hexagonal Be3Ga (P-6m2), neutral gallium-site vacancy (V_Ga), 48-atom cell, Be-rich growth conditions by PBEsol (remark: doubtful) -> energy of formation -0.3 eV
trigonal WSiC2 (P3m1) by r2SCAN+rVV10 -> calculated VBM–CBM gap 0.0 eV